First-principles data

Q: What does HSE06 hybrid DFT give for potassium hafnium fluoride (space group Fm-3m)?
A: The volume is 18.5 Å³/atom.